DFT results

When SrSi2 (P4/nmm, no. 129) is calculated with DFT (LDA), the density of states within about 0.2 eV of the Fermi level is 0.599 states/eV per atom. We ran DFT-r2SCAN on BaPtZn3 (I4mm, no. 107) and found that its density of states within about 0.2 eV of the Fermi level is 0.479 states/eV per atom, its Drude plasma energy (mean over directions) is 5.072 eV, its Drude plasma energy (in the basal plane) is 5.499 eV, its Drude plasma energy (along c) is 4.086 eV, its resistivity times mean free path, ρλ (mean over directions) is 13.05 10⁻¹⁶ Ω m² and its resistivity times mean free path, ρλ (in the basal plane) is 11.39 10⁻¹⁶ Ω m². We ran rev-vdW-DF2+SOC on Ti3NiRh2 (P4/mmm, no. 123) and found that its density of states within about 0.2 eV of the Fermi level is 1.310 states/eV per atom. When Sc4As3Se (Cmmm, no. 65) (on the lattice of Sc4Sb3Se) is calculated with DFT-PBEsol, the density of states within about 0.2 eV of the Fermi level is 0.319 states/eV per atom. When Ti2RuSi2 (P4/mbm, no. 127) is calculated with DFT (LDA), the density of states within about 0.2 eV of the Fermi level is 0.631 states/eV per atom. We ran HISS on Zr6PtAg (Pm-3, no. 200) and found that its density of states within about 0.2 eV of the Fermi level is 0.472 states/eV per atom. We ran vdW-DF-cx on Ga3AlAs2Bi2 (Cmm2, no. 35) and found that its density of states within about 0.2 eV of the Fermi level is 0.048 states/eV per atom. When HfNb2Se5Te (Cm, no. 8) is calculated with r2SCAN+SOC, the density of states within about 0.2 eV of the Fermi level is 0.541 states/eV per atom. We ran DFT-r2SCAN on NiBi2 (C2/m, no. 12) (at 1 GPa) and found that its density of states within about 0.2 eV of the Fermi level is 0.440 states/eV per atom. We ran DFT-PBEsol on Ta2NbN3 (Cm) and found that its density of states within about 0.2 eV of the Fermi level is 0.059 states/eV per atom, its shear modulus (Hill average) is 247.3 GPa, its Young's modulus (Hill average) is 602.3 GPa, its Poisson's ratio (Hill average) is 0.217, its longitudinal speed of sound in a polycrystal is 7.282 km/s and its transverse speed of sound in a polycrystal is 4.375 km/s. We ran DFT (LDA) on BaMg3La2 (P4/mmm, no. 123) (-1.5% uniaxial strain along [110]) and found that its density of states within about 0.2 eV of the Fermi level is 0.890 states/eV per atom, its energy relative to the unstrained cell is 1.086 meV/atom and its uniaxial stress, positive in tension is -0.694 GPa. We ran DFT-HSE06 on TiMo2 (Cmmm, no. 65) and found that its density of states within about 0.2 eV of the Fermi level is 0.934 states/eV per atom. When Na2Zn2GeSn (P-6m2, no. 187) is calculated with AM05+SOC (remark: doubtful), the density of states within about 0.2 eV of the Fermi level is 0.342 states/eV per atom. When La6InSn3 (Pmm2, no. 25) is calculated with HISS (remark: doubtful: it relaxed to a cell whose proportions differ from the given one's by over 8%), the density of states within about 0.2 eV of the Fermi level is 0.714 states/eV per atom. We ran DFT-HSE06 on FeB-type TiSi (+2.25% shear strain between [100] and [010]) and found that its density of states within about 0.2 eV of the Fermi level is 0.180 states/eV per atom, its energy relative to the unstrained cell is 3.683 meV/atom and its shear stress is 3.604 GPa. When WNbRuNi (Pmmm, no. 47) is calculated with DFT-PBEsol, the density of states within about 0.2 eV of the Fermi level is 0.732 states/eV per atom, the mean Fermi velocity is 4.944 10⁵ m/s, the shear modulus (Hill average) is 101.7 GPa, the Young's modulus (Hill average) is 270.7 GPa, the Drude plasma energy (mean over directions) is 6.701 eV and the resistivity times mean free path, ρλ (mean over directions) is 6.806 10⁻¹⁶ Ω m².